| formula | symmetry | case | method | remark | result |
|---|---|---|---|---|---|
| AlMo3 | Pm-3n | point defect Si_Al, chemical potentials bounded by the elemental phases or spontaneous vacancy formation, competing compounds not considered | RPBE on r2SCAN geometries | not checked against measurements | Si impurity formation energy in the Mo-rich limit, referenced to bulk Si -1.23 eV; Si impurity formation energy in the Al-rich limit, referenced to bulk Si -0.30 eV |
| HfZrO4 | Pc | W on Hf's site next to a vacancy of Zr, polar orthorhombic phase, Hf and Zr in alternate (001) planes, charge -3, spin 1/2, about C1 symmetry, nucleus: O with 1 W at 2.06 Å, 1 Hf at 2.07 Å and 1 Zr at 2.16 Å, 2.06 Å from the atom with the most spin | PBEsol on HSE06 geometries | - | ¹⁷O isotropic hyperfine coupling constant -2.07 MHz; ¹⁷O anisotropic HFCC A_aniso (A∥ = A_iso + 2A_aniso) -4.99 MHz; ¹⁷O quadrupole coupling constant 2.46 MHz; local spin population from Voronoi analysis 0.047 electrons |
| wurtzite AlN with 12.5% Sr and 12.5% Zr on the cation sublattice | - | no applied stress, one quasirandom Al36Sr6Zr6N48 supercell, lowest-energy route found for polarity inversion of 48 f.u., path unconstrained | HSE06 on r2SCAN+rVV10 geometries | not checked against measurements | barrier height for polarization switching 37.4 meV per formula unit |
| boundary diffusion of O in fcc Au along the Σ11 (113)[1-10] symmetric tilt boundary | - | - | DFT (PBEsol) | the same calculation in r2SCAN missed its lab check | E_seg relative to the most stable bulk Au site (negative = bound) -0.43 eV |
| gaseous RhCl3(CO)2 | - | - | PW6B95-D3(BJ)//ωB97X-D3(BJ) | - | ΔEST (triplet minus singlet) 38.7 kJ mol⁻¹ |
| ZrB2 | P6/mmm | C migration by the interstitial mechanism, on the way C takes a site of B and pushes that atom out, in the fastest direction, within the (001) plane, under 1 bar each of CH4 and H2, as if the solution stayed dilute and no compound formed | RPBE + harmonic transition-state theory on rescaled r2SCAN geometries and vibrations | not checked against measurements | log₁₀[Φ/(atoms m⁻¹ s⁻¹)] at 100 °C -61.8; log₁₀[Φ/(atoms m⁻¹ s⁻¹)] at 400 °C -21.8; log₁₀[Φ/(atoms m⁻¹ s⁻¹)] at 800 °C -3.0 |
| surface reaction SiHI2(a) → SiHI(a) + I(a) on the Si termination of HfSi(210) (unit cell axes b < c < a) | - | - | harmonic transition-state theory on rev-vdW-DF2 | this method missed its lab check on barriers; an adsorbate has partly split | decadic logarithm of the forward rate coefficient in s⁻¹ at 200 °C 11.0; decadic logarithm of the forward rate coefficient in s⁻¹ at 300 °C 11.3; decadic logarithm of the forward rate coefficient in s⁻¹ at 400 °C 11.4 |
| AlGa3P4 | P-43m | point defect Au_Ga, ordered phase of the alloy | DD-RSH-CAM | spin-orbit coupling matters here, and is left out; less sure for a partly filled d or f shell | (0/+1) defect level above the top of the valence band 0.18 eV; (0/+1) defect level below the bottom of the conduction band 2.19 eV; (-1/0) defect level above the top of the valence band 0.76 eV; (-1/0) defect level below the bottom of the conduction band 1.61 eV; (-2/-1) defect level above the top of the valence band 1.25 eV; (-2/-1) defect level below the bottom of the conduction band 1.13 eV |
| near-interface Si dangling bond with three O neighbours in SiO2/Si(001) (model 3) | - | 3.6 Å into the amorphous SiO2 from interface 2, total charge 0, reaction: Si-H + HCl → Si-Cl + H2 | HISS + transition-state theory with a kT/h prefactor | one path at one site in one model; not checked against measurements | lg(kf/s⁻¹), ZPE-corrected, at 125 °C -9.5; lg(kf/s⁻¹), ZPE-corrected, at 400 °C -0.1; log10(k_rev/s⁻¹) with zero-point energy correction at 125 °C -15.4; log10(k_rev/s⁻¹) with zero-point energy correction at 400 °C -3.6 |
| AlTi2C | P6_3/mmc | Zr diffusion by exchange with a vacancy, replacing aluminum, with an aluminum-site vacancy as its partner | DFT (r2SCAN) | this method missed its lab check; an upper bound; diffusion in real samples may be far faster | activation energy of diffusion with equilibrium vacancies, referenced to bulk Al 3.92 eV |
| Cu(cyclo[CCHCHCHCH]) adsorbed on Al/Cu-terminated η2-CuAl(001) (axes b < c < a) | - | - | RPBE//rev-vdW-DF2 | the same calculation in rev-vdW-DF2 missed its lab check | E_form (ref. Cu(s), CH4(g), H2(g)) 6.86 eV |
| unmodified RuAl (110) surface | - | ordered monolayer of the thiol C11H24OS (R-SH → RS* + ½ H2, R = 11-hydroxyundecyl), coverage 3.99 molecules nm⁻², 1 per surface cell | optB88-vdW on rev-vdW-DF2 geometries | not checked against measurements; r2SCAN+rVV10's magnetism here may be an artefact | ΔE_rxn per molecule (vs uncoated surface + gas, negative if favourable) -3.43 eV |
| C | Fd-3m | S on C's site next to interstitial C, charge +1, spin 1/2, about C1 symmetry, nucleus: C with 3 C at 1.33 to 1.47 Å and 1 S at 1.73 Å, part of the defect, 1.33 Å from the atom with the most spin | r2SCAN on HSE06 geometries | in a test radical the isotropic part was over 25% off the all-electron value | carbon-13 contact hyperfine coupling -24.7 MHz; axial component b of the carbon-13 hyperfine tensor (A∥ = a + 2b) -2.57 MHz |
| alpha-cristobalite SiO2 (101) surface bearing 4.9 F per square nanometre | - | etch step (*O)2SiF2 + F(g) → (*O)SiF3 + *O• (F• breaking the Si-O back bond, from the Si side; once the site has reacted with 1 HF), 1.63 nm² surface cell | HSE06-D3(BJ)//r2SCAN+rVV10 | this method missed its lab check on barriers; a barrierless path may exist; semilocal DFT tends to lower or remove radicals' barriers | reaction barrier with respect to the adsorbed reactant 0.12 eV; activation barrier in the reverse direction 0.59 eV; Ea,overall (largest rise from any state to a later one) 0.12 eV |
| gaseous Mo(vtms)(CO)4 | - | name: tetracarbonyl(vinyltrimethylsilane)molybdenum | PBE0-D3(BJ)//ωB97X-D3(BJ) | not checked against measurements | VDE (anion) 2.17 eV |
| zinc monoxide (ZnO) | - | In_Zn-N_O, charge +1, spin 1/2, about C1 symmetry, nucleus: O with 4 Zn at 1.97 to 1.99 Å, 3.14 Å from the atom with the most spin | PBEsol on HSE06 geometries | - | ¹⁷O isotropic hyperfine coupling constant -5.35 MHz; ¹⁷O anisotropic HFCC A_aniso (A∥ = A_iso + 2A_aniso) -6.90 MHz; ¹⁷O quadrupole coupling constant 0.33 MHz; local spin population from Voronoi analysis 0.042 electrons |
| β-Ga2O3 | C2/m | S on O's site next to a vacancy of Ga, on the Ga site with 4 O neighbours at a mean 1.84 Å and the O site with 4 Ga neighbours at a mean 2.01 Å, net spin 1 μB at charge +2 and 0 μB at charge +1, in a metastable form at charge +2 and +1 | hybrid DFT (HSE06) | it has rearranged away from the named sites; one charge is never the lowest (negative U); the same atoms are lower as another defect; such values missed their lab check | Franck–Condon relaxation energy in charge state +2 after a vertical transition from charge state +1 1.19 eV; Huang–Rhys S of the final charge state +2 after a vertical transition at the geometry of charge state +1 32; effective phonon energy ħΩ in charge state +2, along the +2/+1 configuration coordinate 32 meV; Franck–Condon relaxation energy in charge state +1 after a vertical transition from charge state +2 1.35 eV; Huang–Rhys S of the final charge state +1 after a vertical transition at the geometry of charge state +2 33; effective phonon energy ħΩ in charge state +1, along the +2/+1 configuration coordinate 35 meV |
| GaN(10-10) terminated by one NH2 per top Ga and one H per top N, loaded with 6.1 HCl/nm² | - | removal of one surface atom as GaCl3(g), 0.99 nm² surface cell | rev-vdW-DF2//r2SCAN+rVV10 | not checked against measurements; an upper bound | ΔE_rem (minimum over sites found, any ligands supplied by the surface) 3.44 eV |
| CoSi(100) slab with one Pd atom substituted at the Co site 0.1 Å below its Co/Si-terminated surface | - | - | rev-vdW-DF2 | this method missed its lab check on pure metals; the clean slab may be magnetic | reaction energy for substituting Pd for Co, consuming solid Pd and forming ferromagnetic solid Co -0.57 eV |
| diamond-cubic Ge | Fd-3m | Cu on Ge's site, at the measured lattice, charge -1, spin 1, about C3v symmetry, nucleus: Ge with 4 Ge at 2.44 to 2.45 Å, 3.96 Å from the atom with the most spin, mean of 3 alike | r2SCAN on HSE06 geometries | the ground state is unsure; probably depends on the cell's size; sensitive to the k-mesh | local spin population from Voronoi analysis 0.020 electrons |
| zircon-type ZrSiO4 | - | N_O-Y_Zr, energetically preferred configuration in each charge state | DD-r2SCAN | the supercell may bias an open shell's anisotropy; not checked against measurements | dE_f/dε for biaxial strain in the (001) plane, tension positive, q = 0 -215 meV/%; minimum ∂E_form/∂ε over orientations, uniaxial tension along [100] with lateral relaxation, charge state 0 -143 meV/%; strain sensitivity of the defect formation energy under [100] uniaxial tensile stress, signed maximum over orientations (q = 0) -62 meV/% |
| ditantalum carbide (Ta2C) | P-3m1 | Bi diffusion by exchange with a vacancy, replacing tantalum, with a tantalum-site vacancy as its partner | PBEsol on r2SCAN geometries | the same calculation in r2SCAN missed its lab check | activation energy of diffusion at a fixed vacancy concentration 2.90 eV |
| amorphous InGaZnO4 (cooled at 3 K/ps) | - | In atom (neighbours O at 2.03, 2.11 and 2.18 Å; H at 1.77 Å; nearest metal In at 3.06 Å; 1.77 Å from the defect) at an O vacancy with one H 2.5 Å away (charge 0; as H on metal; the missing O was bonded to 3 In; the metals nearest to the vacant site are In at 2.1 Å, In at 2.1 Å, In at 2.2 Å, Zn at 2.9 Å and Ga at 3.5 Å) | LAK on r2SCAN geometries | not checked against measurements; a learned potential made the glass; it may ionize in a larger cell; the isotropic part lacks core polarization; this form is never the stable one in HSE06 | a_iso(¹¹⁵In) 387 MHz; principal hyperfine parameter Aii of ¹¹⁵In (smallest in magnitude) 348 MHz; ¹¹⁵In hyperfine interaction along the principal axis of second-strongest coupling 351 MHz; ¹¹⁵In A-tensor principal value (largest by absolute value) 462 MHz |
| amorphous HfO2/amorphous In3GaZn2O8 heterostructure | - | Hf atom (bonded to 6 O at 1.98 to 2.28 Å; 3.0 Å from the defect's centre; 1.7 Å into the amorphous HfO2 from the interface) at N on O's site with added H (charge +6; 1.2 Å into the amorphous In3GaZn2O8 from the interface) in a stack | r2SCAN ΔSCF on HSE06 geometries | atoms' shifts narrowly missed their lab check; one small model of the interface; includes a wider rearrangement of the stack; atoms move off their sites; the frozen core made Hf's shifts 21% too large in test molecules | EB(Hf 4f, with defect) − EB(Hf 4f, same atom without defect) 1.43 eV |